compound	symmetry	case	functional	remark	result
cubic dysprosium sesquioxide	-	Ni-on-Dy substitution, site 8a, first coordination shell 6 × O, average site–O distance 2.28 Å	HSE06	this method missed its lab check on levels	photoluminescence linewidth at 300 K for recombination of a conduction-band electron with the defect in charge state 0 0.77 eV
AlInP2	P-4m2, no. 115	rhodium at the aluminum position (Rh_{Al})	DD-RSH-CAM	a lower state may be missing	photoluminescence linewidth at 300 K for recombination of a conduction-band electron with the defect in charge state +1 0.30 eV
Zn3MgSe4	P-43m, no. 215	germanium at the magnesium position (Ge_{Mg}), an ordered alloy	HSE06	a charge may not be stable	photoluminescence linewidth at 300 K for recombination of a conduction-band electron with the defect in charge state +2 0.44 eV
Ge4SeS3	P-1	Sn on S's site, an ordered alloy, on the 2i site with 3 Ge neighbours at a mean 2.43 Å	HSE06	a charge may not be stable	PL FWHM (300 K, hole capture, initial charge -1) 0.28 eV
Al8SbAs7	F-43m, no. 216	oxygen at the antimony position (O_{Sb}), an ordered alloy	DD-RSH-CAM	a charge may not be stable; this method missed its lab check on levels	PL FWHM (300 K, hole capture, initial charge 0) 0.38 eV
MgAl2O4 spinel	Fd-3m	Ir on Mg's site	HSE06	-	photoluminescence linewidth at 300 K for recombination of a conduction-band electron with the defect in charge state +1 0.80 eV
hexagonal germanium dioxide	-	interstitial nickel atom (Ni_{i})	HSE06	a lower state may be missing; this method missed its lab check on levels	PL FWHM (300 K, hole capture, initial charge +1) 0.72 eV
Ge4Se3S	P-1, no. 2	tin at the sulfur position (Sn_{S}), an ordered alloy	DD-RSH-CAM	a lower state may be missing; a charge may not be stable	PL FWHM (300 K, hole capture, initial charge -1) 0.24 eV
CdMg3Te4	P-43m, no. 215	gallium at the cadmium position (Ga_{Cd}), an ordered alloy	HSE06	a charge may not be stable; this method missed its lab check on levels	PL FWHM (300 K, hole capture, initial charge 0) 0.38 eV
ferroelectric lithium tantalate	R3c, no. 161	gold at the tantalum position (Au_{Ta})	HSE06	a charge may not be stable	photoluminescence linewidth at 300 K for recombination of a conduction-band electron with the defect in charge state -1 0.77 eV
Al3GaP4	P-43m, no. 215	carbon at the gallium position (C_{Ga}), an ordered alloy	DD-RSH-CAM	a charge may not be stable; this method missed its lab check on levels	PL FWHM (300 K, hole capture, initial charge 0) 0.25 eV
ZnTe	F-43m	Sc on Zn's site	DD-RSH-CAM	this method missed its lab check on levels	PL FWHM (300 K, hole capture, initial charge 0) 0.23 eV